With r²SCAN, we obtain for an In atom (bonded to 5 O; 3.99 Å from the defect) at interstitial H (charge -1; as H on metal; nearest metals Ga at 1.5 Å, In at 2.0 Å, In at 2.8 Å, Ga at 3.1 Å and In at 3.5 Å) in amorphous ternary oxide containing indium and gallium in a mole ratio of 1 to 1 (remark: not checked against measurements; a learned potential made the glass; usually not the lowest form at this charge; without the cell's charged background, about 0.2 eV higher per unit of positive charge; with the core hole its sign may differ) an initial-state ΔBE(In 1s) vs. the In mean in the defect-free film of 0.04 eV and an initial-state chemical shift of the In 1s XPS binding energy from the same atom's defect-free value of 0.03 eV.
With r²SCAN, we obtain for an In atom (bonded to 5 O; to 6 O without the defect; 2.63 Å from the defect) at an O vacancy holding two H (charge 0; as two H on metals; the missing O was bonded to 4 In; nearest metals In at 1.9 Å, In at 2.1 Å, In at 2.4 Å, In at 2.6 Å and In at 3.4 Å) in amorphous In-Zn oxide (In:Zn = 2:1) (remark: not checked against measurements; a learned potential made the glass; with the core hole its sign may differ) an initial-state ΔBE(In 1s) vs. the In mean in the defect-free film of -0.37 eV and an initial-state chemical shift of the In 1s XPS binding energy from the same atom's defect-free value of 0.07 eV.
Calculations on an In atom (neighbours O at 2.12, 2.14, 2.16, 2.17, 2.19 and 2.28 Å; nearest metal In at 3.13 Å; 2.7 Å from the defect) at interstitial H (charge +1; as a hydroxyl; nearest metals In at 2.6 Å, In at 2.7 Å, In at 2.7 Å, In at 2.8 Å and In at 2.8 Å) in amorphous ternary oxide containing indium and zinc in a mole ratio of 5 to 1 with r²SCAN (remark: not checked against measurements; a learned potential made the glass; without the cell's charged background, about 0.2 eV higher per unit of positive charge; with the core hole its sign may differ) yield an initial-state ΔBE(In 1s) vs. the In mean in the defect-free film of -0.37 eV and an initial-state chemical shift of the In 1s XPS binding energy from the same atom's defect-free value of 0.27 eV.
With r²SCAN, we obtain for an In atom (bonded to 6 O; 3.02 Å from the defect) at an O vacancy (charge +2; the missing O was bonded to 2 In and 1 Ga; nearest metals Ga at 2.0 Å, In at 2.2 Å, In at 2.6 Å, In at 3.0 Å and Ga at 3.4 Å) in amorphous In-Ga oxide (In:Ga = 2:1) (remark: not checked against measurements; a learned potential made the glass; without the cell's charged background, about 0.2 eV higher per unit of positive charge; with the core hole its sign may differ) an initial-state ΔBE(In 1s) vs. the In mean in the defect-free film of 0.15 eV and an initial-state chemical shift of the In 1s XPS binding energy from the same atom's defect-free value of -0.29 eV.
Calculations on an In atom (bonded to 5 O; to 6 O without the defect; 3.60 Å from the defect) at interstitial H (charge -1; as a hydroxyl; nearest metals Ga at 2.4 Å, Ga at 2.5 Å, In at 2.6 Å, In at 2.9 Å and Ga at 3.3 Å) in amorphous phase of In-Ga-Zn-O with 3:2:1 cation stoichiometry with r²SCAN (remark: not checked against measurements; a learned potential made the glass; metals trap two of the electrons, and in HSE06 such forms are almost never as stable as charge +1; without the cell's charged background, about 0.2 eV higher per unit of positive charge; with the core hole its sign may differ) yield an initial-state ΔBE(In 1s) vs. the In mean in the defect-free film of 0.18 eV and an initial-state chemical shift of the In 1s XPS binding energy from the same atom's defect-free value of 0.05 eV.
With r²SCAN, we obtain for an In atom (with a share of the trapped electrons; neighbours O at 2.14, 2.17 and 2.30 Å; nearest metal Zn at 2.74 Å; 1.99 Å from the defect) at an O vacancy with one H 3.0 Å away (charge -1; as H on metal; the missing O was bonded to 2 Ga and 1 Zn; the metals nearest to the vacant site are Zn at 1.8 Å, In at 2.0 Å, In at 2.5 Å, Ga at 3.3 Å and Ga at 3.5 Å) in amorphous phase of In-Ga-Zn-O with 2:3:1 cation stoichiometry (remark: not checked against measurements; a learned potential made the glass; metals trap two of the electrons, and in HSE06 such forms are almost never as stable as charge +1; includes a lasting rearrangement of the glass; without the cell's charged background, about 0.2 eV higher per unit of positive charge; with the core hole its sign may differ) an initial-state ΔBE(In 1s) vs. the In mean in the defect-free film of 0.15 eV and an initial-state chemical shift of the In 1s XPS binding energy from the same atom's defect-free value of -0.20 eV.
Calculations on an In atom (bonded to 4 O; to 5 O without the defect; 2.40 Å from the defect) at an O vacancy holding one H (charge -1; as H on metal; the missing O was bonded to 1 In and 2 Zn; nearest metals Zn at 1.8 Å, In at 2.4 Å, Zn at 2.4 Å, In at 3.4 Å and Zn at 3.7 Å) in amorphous In-Zn oxide (In:Zn = 1:1) with r²SCAN (remark: not checked against measurements; a learned potential made the glass; it may ionize in a larger cell; metals trap two of the electrons, and in HSE06 such forms are almost never as stable as charge +1; without the cell's charged background, about 0.2 eV higher per unit of positive charge; with the core hole its sign may differ) yield an initial-state ΔBE(In 1s) vs. the In mean in the defect-free film of 0.11 eV and an initial-state chemical shift of the In 1s XPS binding energy from the same atom's defect-free value of 0.26 eV.
With r²SCAN, we obtain for an In atom (bonded to 6 O; 3.22 Å from the defect) at interstitial H (charge +1; as a hydroxyl; nearest metals In at 2.4 Å, In at 2.6 Å, In at 2.7 Å, Ga at 2.8 Å and Ga at 2.8 Å) in amorphous phase of In-Ga-Zn-O with 4:1:1 cation stoichiometry (remark: not checked against measurements; a learned potential made the glass; includes a lasting rearrangement of the glass; without the cell's charged background, about 0.2 eV higher per unit of positive charge; with the core hole its sign may differ) an initial-state ΔBE(In 1s) vs. the In mean in the defect-free film of -0.18 eV and an initial-state chemical shift of the In 1s XPS binding energy from the same atom's defect-free value of 0.34 eV.